Simulation summary

| crystal | space group | system | functional | remark | me* [m₀] |
|---|---|---|---|---|---|
| Hf2TiS6 | C2/m | +1% biaxial strain in the (001) plane | PBE+D3(BJ) | doubtful | 0.70 |
| hafnium zirconium oxide (HfZr3O8) | Amm2 | biaxially strained by -0.5% in the (010) plane | PBEsol | - | 0.78 |
| Ga2SeS | P-6m2 | - | PBE+D3(BJ) | - | 0.16 |
| cesium lithium sulfide (CsLi3S2) | P-3m1 | - | PBE | - | 0.44 |